Computed values

| compound | space group | theory | E_f [eV per atom] | experiment |
|---|---|---|---|---|
| Ca3MoO6 | P21/c | DFT-r2SCAN | -2.93 | - |
| NdP₃O₉ | C222₁, #20 | DFT-r2SCAN | -2.71 | - |
| C49 ZrSi₂ | - | DFT-r2SCAN | -0.66 | formation enthalpy -162 kJ/mol |
| CdBeS2 | I-42d | DFT-r2SCAN | -0.98 | - |